Computed values

Sc<sub>5</sub>SnBi<sub>4</sub> in I4/m, (100) face, 9.4 Å thick layer by HISS (remark: doubtful: it includes the strain energy of another functional's geometry) => surface energy 0.84 J/m2
Cs<sub>2</sub>PdSb<sub>2</sub> in Cmcm, (010) face, 15.1 Å thick layer by LAK (remark: doubtful: it includes the strain energy of another functional's geometry) => surface energy 0.19 J/m2
GaAl3N2P2 in Cm, (010) surface, 8.6 Å film by DFT-PBEsol => surface energy 0.40 J/m2
Mn<sub>3</sub>Co in I4/mmm, (100) face, 6.9 Å thick layer by DFT-PBEsol (remark: doubtful) => surface energy 3.53 J/m2
La<sub>2</sub>IrAg in R-3m, (11-20) face, 4.2 Å thick layer by vdW-DF-cx => surface energy 1.19 J/m2
CaAg<sub>2</sub>Sn in Pmmn, (100) face, 12.2 Å thick layer by DFT (r2SCAN) => surface energy 0.85 J/m2
Zr<sub>4</sub>TiZn in Cmmm, (100) face, 10.8 Å thick layer by MACE-MPA-0 (machine-learned potential) => surface energy 1.50 J/m2
Ca2LaY in P4mm, (110) surface, 10.5 Å film by vdW-DF-cx (remark: doubtful: it includes the strain energy of another functional's geometry) => surface energy 0.92 J/m2
Mg<sub>2</sub>Zn<sub>3</sub>Ga<sub>4</sub> in Fmmm, (110) face, 4.4 Å thick layer by DFT-PBEsol (remark: doubtful: the cells may differ in a second way, such as a distortion that only some of them made, so their differences needn't come from the stated change) => surface energy 0.80 J/m2
CaSb in P63/mmc, (10-10) surface, 4.1 Å film by revTPSS (remark: doubtful: it includes the strain energy of another functional's geometry) => surface energy 0.57 J/m2
Ni<sub>2</sub>Cu<sub>4</sub>Al in R3m, (11-20) face, 3.8 Å thick layer by DFT (r2SCAN) => surface energy 1.84 J/m2
ordered PbSe<sub>0.5</sub>Te<sub>0.5</sub> in I4<sub>1</sub>/amd, (110) face, 8.9 Å thick layer by PET-MAD-S 1.6 (machine-learned potential) => surface energy 0.24 J/m2